## trigonal Zn₃InBi₃ [P3]
r²SCAN+rVV10 results
density: 8.30 g/cm³
energy above competing phases: 21 meV/atom
cohesive energy: 2.18 eV/atom
states at Fermi level: 0.16 per eV per atom